According to LAK, VMo3 (Fm-3m) has an electronic density of states near the Fermi level (within about 0.2 eV) of 0.491 states/eV per atom and an average band velocity magnitude at E_F of 6.616 10⁵ m/s.
According to DFT (PBEsol), Zn3C (R-3m, rhombohedral) has an electronic density of states near the Fermi level (within about 0.2 eV) of 0.325 states/eV per atom, an average band velocity magnitude at E_F of 8.246 10⁵ m/s, a direction-averaged Drude plasma frequency of 7.250 eV, an intraband plasma frequency ω_p (E ∥ ab) of 7.682 eV, a Drude plasma frequency for light polarized along c of 6.296 eV and a bulk resistivity × MFP, directional mean of 8.991 10⁻¹⁶ Ω m².
At the HSE12 level, Ga4N3As (P3m1, trigonal) shows an electronic density of states near the Fermi level (within about 0.2 eV) of 0.043 states/eV per atom.
According to WC, In2Al2N3P (P3m1, trigonal) has an electronic density of states near the Fermi level (within about 0.2 eV) of 0.164 states/eV per atom.